- TiSbSe4, atomically thin sheet: vdW-DF3-opt1 density of states N(E) averaged over approximately E_F ± 0.4 eV 0.357 states/eV per atom
- MoSi7C8 (space group P3m1), B substituting for C (site 2 of 8), 4.17% B-doped: r²SCAN density of states N(E) averaged over approximately E_F ± 0.4 eV 0.153 states/eV per atom
- PtNi2Al3 (space group Pmmm), Ga substituting for Al (next to 6 Al, 6 Ni and 2 Pt), 1 out of 12: r2SCAN+SOC density of states N(E) averaged over approximately E_F ± 0.4 eV 0.407 states/eV per atom
- Sn5Ge3Si4 (space group Pm): HISS density of states N(E) averaged over approximately E_F ± 0.4 eV 0.023 states/eV per atom
- Ge7C (space group R3m), neutral C vacancy, 32-atom supercell at -1.6% (111) epitaxial strain: GGA-PBEsol density of states N(E) averaged over approximately E_F ± 0.4 eV 0.302 states/eV per atom
- Sc4Pd2Al (space group R-3m): HSE06 density of states N(E) averaged over approximately E_F ± 0.4 eV 0.516 states/eV per atom
- RuRhTe4 (space group P21/c): r2SCAN+rVV10 density of states N(E) averaged over approximately E_F ± 0.4 eV 0.507 states/eV per atom
- BaSbAs (space group P3m1): MVS density of states N(E) averaged over approximately E_F ± 0.4 eV 0.262 states/eV per atom
- NiV2Se6 (space group C2/m), As substituting for Se (site 2 of 3), 1 out of 18: BEEF-vdW density of states N(E) averaged over approximately E_F ± 0.4 eV 0.421 states/eV per atom
- Hf2Zr2N3 (space group P-1), neutral N vacancy (next to 3 Hf and 3 Zr), periodic cell with 28 atoms: r²SCAN density of states N(E) averaged over approximately E_F ± 0.4 eV 0.391 states/eV per atom
- Cr2FePt9 (space group P4/mmm): r2SCAN+rVV10 density of states N(E) averaged over approximately E_F ± 0.4 eV 0.910 states/eV per atom, near-E_F spin polarization 38.08 %, largest single-site spin moment (m_max) 3.614 Bohr magnetons
- TiPt3Te8 (space group P-3m1), neutral Te vacancy (site 1 of 4), 36-atom cell: rVV10 density of states N(E) averaged over approximately E_F ± 0.4 eV 0.564 states/eV per atom